r2SCAN run on AlNTi2 (#194) (remark: without LO-TO splitting) finished: ω_max(Γ) = 600 1/cm
r2SCAN+rVV10 run on Rb2MnSe2 (Ibam), at 300 K finished: phonon frequency below which 50% of the heat is carried for a grain size of 100 nm = 36 1/cm, phonon frequency below which 90% of the heat is carried for a grain size of 100 nm = 94 1/cm